PBEsol+DMFT gives 1T-vanadium diselenide a long-time d-shell moment in the paramagnet (maximum over sites) of 0.615 Bohr magnetons, a largest equal-time local magnetic moment of any d shell of 1.928 Bohr magnetons and a m*/m_band of 1.609.

GGA-PBEsol gives tetragonal Sc₃BC₃ (space group P4/mmm) a bulk resistivity at room temperature of 28 uOhm cm.

PET-OMAD-S (machine-learned potential) gives tetragonal SrPtSi₃ (space group I4mm) (remark: without LO-TO splitting) a highest-frequency Γ mode without LO–TO splitting of 378 1/cm.

HSE predicts that tetragonal Al₂Si (space group P4/nmm) has a calculated E_gap of 0.0 eV.